gas-phase dissociative ionization e⁻ + As(OMe)3 → As(OMe)2⁺ + OCH3 + 2 e⁻ by ωB97M-V//ωB97X-D3(BJ) (remark: not checked against measurements) → thermochemical threshold energy at 0 K 10.19 eV